First-principles data

## Ge2 Hf1 Ni2 Pd1 (P4mm, tetragonal), (001) plane strained biaxially by +1%
vdW-DF2 results
density of states within about 0.2 eV of the Fermi level: 0.965 states/eV per atom

## InGa4Sb5 (R3m), +1.2% biaxial strain in the (0001) plane
PBE0 results
calculated band gap: 0.8 eV

## Sr2Ca2Bi2S (I4/mmm), -4.5% uniaxial strain along [001]
HSE06 results
mean transverse strain: 0.704 %

## In4GaP4As (I-4m2)
PET-OMat-S (machine-learned potential) results
volume: 26 Å³/atom

## Br1 Fe1 Na1 O6 (P312, trigonal)
r2SCAN results
remark: doubtful: two programs disagree under PBEsol
lowest optical phonon at the zone centre (negative if imaginary): 158.6 cm⁻¹

## Ca1 Ga1 Zn3 (I4mm, tetragonal)
PET-OMat-S (machine-learned potential) results
formation energy: -0.3 eV/atom

## Al1 Cu2 Ga1 S3 Se1 (P1, triclinic)
r2SCAN results
volume: 19 Å³/atom

## Sb2 Te1 Zn1 (R3m, rhombohedral)
r2SCAN+D3(BJ) results
lattice constant a: 4.240 Å
lattice constant c: 23.89 Å
density: 5.847 g/cm³
mean distance to the nearest neighbour: 2.698 Å

## Al1 Ru2 Sc3 (P4/mmm, tetragonal)
WC results
formation energy: -0.6 eV/atom

## In6GaP4As3 (R3m)
PBEsol results
lowest optical phonon at the zone centre (negative if imaginary): 27.57 cm⁻¹

## Al1 As3 In3 P1 (Pmm2, orthorhombic), at p = 4 GPa
r2SCAN+SOC results
volume: 25 Å³/atom

## C1 Si5 Sn2 (P-42m, tetragonal)
HISS results
bulk modulus: 99 GPa

## Ga1 Hf1 Rh1 Ru1 (F-43m, cubic), (001) plane strained biaxially by +4.5%
N12 results
remark: without LO-TO splitting
highest zone-center phonon frequency: 213 cm-1

## Pt5 W1 (P-62m, hexagonal)
HSE06 results
volume: 15 Å³/atom

## Al1 B1 Ga1 P3 (Imm2, orthorhombic)
revM06 results
calculated smallest direct gap: 2.967 eV

## Al2 In1 N5 Sc2 (C2/m, monoclinic), (001) plane strained biaxially by +1%
PBEsol results
lowest optical phonon at the zone centre (negative if imaginary): 137.4 cm⁻¹
mean electronic relative permittivity: 7.922
long-wavelength refractive index (mean over directions): 2.814